Crystal & Space group & Theory & Result & experimental value \\
\hline
orthorhombic indium(II) sulfide & - & r2SCAN+rVV10 & crystallographic density Dx 5.15 g/cm3; energy relative to competing phases -35 meV/atom; E_coh 3.57 eV atom⁻¹ & density = 5.18 g/cm³ \\
barium molybdate(VI) & #143 & DFT (r2SCAN) & crystallographic density Dx 3.89 g/cm3; E_coh 5.82 eV atom⁻¹ & BaMoO4 (I41/a): density = 4.975 g/cm³ (298 K) \\
Li₃In₄Ge₄ & #215 & DFT (r2SCAN) & crystallographic density Dx 5.18 g/cm3; energy relative to competing phases 21 meV/atom; E_coh 2.96 eV atom⁻¹; DOS(EF) 0.21 per eV per atom & - \\
Ge₂TeSe & #166 & r2SCAN+rVV10 & crystallographic density Dx 5.57 g/cm3; energy relative to competing phases 20 meV/atom; E_coh 3.46 eV atom⁻¹ & - \\
ZrGa & #141 & DFT (r2SCAN) & crystallographic density Dx 6.96 g/cm3; DOS(EF) 0.48 per eV per atom & - \\
Cs₄SnSiP₄ & #23 & DFT (r2SCAN) & crystallographic density Dx 3.75 g/cm3; energy relative to competing phases 20 meV/atom; E_coh 2.98 eV atom⁻¹ & - \\
half-Heusler HfCoBi & - & r2SCAN+rVV10 & crystallographic density Dx 12.89 g/cm3; energy relative to competing phases -66 meV/atom; E_coh 5.08 eV atom⁻¹ & - \\
K₂YSbSe₄ & #10 & r2SCAN+rVV10 & crystallographic density Dx 4.37 g/cm3; E_coh 3.90 eV atom⁻¹ & - \\
K₂Na(IO₃)₃ & #158 & DFT (r2SCAN) & crystallographic density Dx 3.99 g/cm3; energy relative to competing phases 17 meV/atom; E_coh 3.11 eV atom⁻¹ & - \\
MoNiP₈ & #163 & DFT-PBEsol & crystallographic density Dx 4.65 g/cm3; DOS(EF) 0.20 per eV per atom & - \\
MgAl₂ & #227 & DFT (r2SCAN) & crystallographic density Dx 2.36 g/cm3; energy relative to competing phases 2 meV/atom; E_coh 2.97 eV atom⁻¹; DOS(EF) 0.33 per eV per atom & - \\
In₂ZrBr₆ & #225 & DFT (r2SCAN) & crystallographic density Dx 4.49 g/cm3; energy relative to competing phases 15 meV/atom; E_coh 3.30 eV atom⁻¹ & - \\
Cs₂BH₄ & #156 & r2SCAN+rVV10 & crystallographic density Dx 2.25 g/cm3; energy relative to competing phases 24 meV/atom; E_coh 2.84 eV atom⁻¹; DOS(EF) 0.17 per eV per atom & - \\
Cs₃PO₂S₂ & #62 & DFT (r2SCAN) & crystallographic density Dx 3.72 g/cm3; energy relative to competing phases 16 meV/atom; E_coh 3.92 eV atom⁻¹ & - \\
ThRuBi & #216 & r2SCAN+rVV10 & crystallographic density Dx 11.68 g/cm3; energy relative to competing phases 109 meV/atom; E_coh 5.66 eV atom⁻¹; DOS(EF) 1.40 per eV per atom & - \\
NaPdP & #123 & DFT (r2SCAN) & crystallographic density Dx 4.61 g/cm3; E_coh 3.23 eV atom⁻¹; DOS(EF) 0.16 per eV per atom & - \\
KCuF2 & I-42m & DFT (r2SCAN) & crystallographic density Dx 3.63 g/cm3; energy relative to competing phases 168 meV/atom & - \\
KInGe₂O₆ & #15 & DFT (r2SCAN) & crystallographic density Dx 4.89 g/cm3; energy relative to competing phases -6 meV/atom; E_coh 4.72 eV atom⁻¹ & - \\
ferrous fluoride & #61 & r2SCAN+U & crystallographic density Dx 4.68 g/cm3; energy relative to competing phases 54 meV/atom & FeF2 (rutile, P42/mnm): density = 4.28 g/cm³ \\
Ti₄CuH₅ & #119 & DFT (r2SCAN) & crystallographic density Dx 4.72 g/cm3; energy relative to competing phases 33 meV/atom; E_coh 3.84 eV atom⁻¹; DOS(EF) 0.44 per eV per atom & - \\
Zr₄C₂NH & #166 & r2SCAN+rVV10 & crystallographic density Dx 6.66 g/cm3; energy relative to competing phases 83 meV/atom; E_coh 6.98 eV atom⁻¹; DOS(EF) 0.41 per eV per atom & - \\
Cs2Se & Pnma & r2SCAN+rVV10 & crystallographic density Dx 4.47 g/cm3; energy relative to competing phases -177 meV/atom; E_coh 2.74 eV atom⁻¹ & Cs2Se (phase not stated): density = 4.39 g/cm³ (pycnometric), cohesive energy = 2.85 eV per atom (heats of formation) \\
KCd(CO₃)F & #188 & DFT (r2SCAN) & crystallographic density Dx 3.78 g/cm3; energy relative to competing phases -23 meV/atom; E_coh 4.64 eV atom⁻¹ & - \\
NaF₃ & #58 & DFT (r2SCAN) & crystallographic density Dx 2.62 g/cm3; energy relative to competing phases 9 meV/atom; E_coh 2.42 eV atom⁻¹ & - \\